Crystal & System & Theory & Remark & Result \\
\hline
β-Si$_{3}$N$_{4}$(0001) with Cl and NH coverages of 6.0 and 6.0 nm⁻² & reaction Cl* + HfCp(NMe2)3 → NMe2* + Hf(C5H5)Cl(NMe2)2 (HfCp(NMe2)3 = (cyclopentadienyl)tris(dimethylamido)hafnium), slab cell with a surface area of 1.50 nm² & rev-vdW-DF2//r2SCAN+rVV10 & not checked against measurements & reaction energy (from the separated reactants to the adsorbed products) -1.14 eV; reaction energy (from the separated reactants to the separated products) -0.73 eV; desorption energy of the gaseous product 0.41 eV \\
a-Al$_{2}$O$_{3}$ with a surface OH coverage of 7.2 per nm² & reaction O-H* + MoCl5 → O-MoCl4* + HCl at a full inhibitor layer of phenylphosphonic acid (bound by PhPO3H2 + OH* → PC6H6O3* + H2O; 3.6 per nm²), slab cell with a surface area of 1.11 nm² & optB88-vdW//r2SCAN+rVV10 & not checked against measurements; one patch of a glass that a learned potential made; other bonds change too; the slab has a lower form & reaction energy (from the separated reactants to the adsorbed products) 1.84 eV; reaction energy (from the separated reactants to the separated products) 1.94 eV \\
bare (110) face of molybdenum & reaction Si(OH)(OtBu)3 → Si(OtBu)3* + OH* (Si(OH)(OtBu)3 = tris(tert-butoxy)(hydroxy)silane) at a full inhibitor layer of aniline (bound by aniline → C6H6N* + ½ H2; 2.6 per nm²), less one molecule per cell,, slab cell with a surface area of 1.54 nm² & optB88-vdW//r2SCAN+rVV10 & not checked against measurements & reaction energy (from the separated reactants to the adsorbed products) -1.03 eV \\
bare TiN(100) & reaction [C3H3N2]* + Ru(tmm)(CO)3 → [C3H3N2]Ru(tmm)(CO)2* + CO (Ru(tmm)(CO)3 = tricarbonyl(trimethylenemethane)ruthenium) at a full inhibitor layer of imidazole (bound by imidazole → C3H3N2* + ½ H2; 3.9 per nm²), 1.78 nm² cell & r2SCAN+rVV10 & not checked against measurements; other bonds change too & reaction energy (from the separated reactants to the adsorbed products) 0.14 eV; reaction energy (from the separated reactants to the separated products) 0.10 eV \\
amorphous MoO$_{3}$ surface bearing 4.1 OH groups per square nanometer, a model of the native oxide on Mo metal & reaction O-H* + Ru(EtCp)2 → O-Ru(EtCp)* + EtCpH (Ru(EtCp)2 = bis(ethylcyclopentadienyl)ruthenium) at a full inhibitor layer of aniline (bound by aniline + OH* → C6H6N* + H2O; 2.7 per nm²), less one molecule per cell,, slab cell with a surface area of 1.46 nm² & HSE06-D3(BJ)//r2SCAN+rVV10 & not checked against measurements; one patch of a glass that a learned potential made & reaction energy (from the separated reactants to the separated products) 1.48 eV \\
bare (111) face of copper & reaction HfCl4 → HfCl3* + Cl* at a full inhibitor layer of pinacolborane (bound by HBpin → BC6H12O2* + ½ H2; 2.7 per nm²), less one molecule per cell,, slab cell with a surface area of 1.48 nm² & optB88-vdW//r2SCAN+rVV10 & not checked against measurements; the inhibitors move aside, over an unknown barrier & reaction energy (from the separated reactants to the adsorbed products) -1.54 eV \\
amorphous HfO2 with 6.7 OH per nm² & reaction C2H3O2* + H2O → AcOH + OH* at a full inhibitor layer of acetic acid (bound by AcOH + OH* → C2H3O2* + H2O; 6.7 per nm²), 1.19 nm² cell & ωB97M-V//r2SCAN+rVV10 & r2SCAN+rVV10 missed its lab check on layers' densities and losses; one patch of a glass that a learned potential made & reaction energy (from the separated reactants to the adsorbed products) 0.35 eV; reaction energy (from the separated reactants to the separated products) 1.11 eV; desorption energy of the gaseous product 0.76 eV \\
amorphous WO$_{3}$ with 4.1 × 10¹⁴ OH/cm² (model of W native oxide) & reaction O-H* + MoO2Cl2 → O-MoO2Cl* + HCl at a full inhibitor layer of trimethoxy(propyl)silane (bound by Si(nPr)(OMe)3 + H* → SiC5H13O2* + CH4O; 2.0 per nm²), less one molecule per cell,, slab cell with a surface area of 1.46 nm² & optB88-vdW//r2SCAN+rVV10 & not checked against measurements; one patch of a glass that a learned potential made & reaction energy (from the separated reactants to the adsorbed products) -0.61 eV \\
bare (110) face of tungsten & reaction Hf(NMe2)4 → C8H23HfN4* + H* (by C-H scission; Hf(NMe2)4 = tetrakis(dimethylamido)hafnium) at a full inhibitor layer of pinacolborane (bound by HBpin → BC6H12O2* + ½ H2; 2.7 per nm²), less one molecule per cell,, slab cell with a surface area of 1.48 nm² & optB88-vdW//r2SCAN+rVV10 & not checked against measurements; other bonds change too & reaction energy (from the separated reactants to the adsorbed products) -1.84 eV \\
bare (0001) face of ruthenium & reaction Ru(tmm)(CO)3 → C7H5O3Ru* + H* (by C-H scission; Ru(tmm)(CO)3 = tricarbonyl(trimethylenemethane)ruthenium) at a full inhibitor layer of (tert-butyl)(dimethylamino)dimethylsilane (bound by SiMe2(tBu)(NMe2) → SiC8H20N* + ½ H2; 1.9 per nm²), slab cell with a surface area of 1.57 nm² & optB88-vdW//r2SCAN+rVV10 & not checked against measurements; the inhibitors move aside, over an unknown barrier & reaction energy (from the separated reactants to the adsorbed products) 0.05 eV \\
a-Ta$_{2}$O$_{5}$ with a surface OH coverage of 4.7 per nm² & reaction C2H5O* + H2 → EtOH + H* at a full inhibitor layer of ethanol (bound by EtOH + OH* → C2H5O* + H2O; 4.7 per nm²), slab cell with a surface area of 1.27 nm² & r2SCAN+rVV10 & this method missed its lab check on layers' densities and losses; one patch of a glass that a learned potential made; the slab has a lower form & reaction energy (from the separated reactants to the adsorbed products) 1.16 eV; reaction energy (from the separated reactants to the separated products) 1.94 eV; desorption energy of the gaseous product 0.78 eV \\
OCH$_{3}$-terminated α-cristobalite SiO$_{2}$(101) (4.9 OCH$_{3}$/nm²) & reaction MoCl5 → MoCl4* + Cl* (opening one of the surface's Si-O bonds), slab cell with a surface area of 1.63 nm² & optB88-vdW//r2SCAN+rVV10 & not checked against measurements & reaction energy (from the separated reactants to the adsorbed products) 0.98 eV \\
Si(100)-(2×1):NH$_{2}$,H (one pair per dimer, NH$_{2}$ confined to one side of the dimer row) & reaction N-H* + RuCp2 → N-Ru(C5H5)* + CpH (RuCp2 = bis(cyclopentadienyl)ruthenium), slab cell with a surface area of 1.18 nm² & HSE06-D3(BJ)//r2SCAN+rVV10 & not checked against measurements & reaction energy (from the separated reactants to the adsorbed products) 1.20 eV; reaction energy (from the separated reactants to the separated products) 2.55 eV; reaction energy (from the separated reactants to the separated products, with the surface annealed) 1.65 eV; desorption energy of the gaseous product 1.35 eV \\
disordered RuO$_{2}$ layer on Ru(0001), with 3.8 OH per nm² (a model of ruthenium's native oxide) & reaction RuCpEt(CO)2 → C9H9O2Ru* + H* (by C-H scission; RuCpEt(CO)2 = dicarbonyl(cyclopentadienyl)(ethyl)ruthenium), slab cell with a surface area of 1.57 nm² & optB88-vdW//r2SCAN+rVV10 & not checked against measurements; its electronic state is in doubt; one patch of a glass that a learned potential made & reaction energy (from the separated reactants to the adsorbed products) -1.70 eV \\
clean TiC(100) & reaction RuO4 → RuO3* + O*, slab cell with a surface area of 1.21 nm² & optB88-vdW//r2SCAN+rVV10 & not checked against measurements & reaction energy (from the separated reactants to the adsorbed products) -4.73 eV \\
hydroxylated monoclinic ZrO2(-111), with 4.5 bridging OH per nm², carrying the product of O-H* + MoCp2H2 → O-MoH2(C5H5)* + CpH & reaction MoH2(C5H5)* + H2 → MoH3(C5H5)* + H* (with that H on an atom that held the fragment), 1.33 nm² cell & r2SCAN+rVV10 & not checked against measurements & reaction energy (from the separated reactants to the adsorbed products) -0.66 eV \\